DFT results

Q: What does r2SCAN give for Hg substituting for Al (15-fold site) in Fe3Al2Si3 (P-1) (1 in 8)?
A: The substitution energy is 2.6 eV.

Task: estimate the PBEsol result for the (010) surface of V4Pd (Fmmm) (8.5 Å film).
Answer: surface energy 2.4 J/m²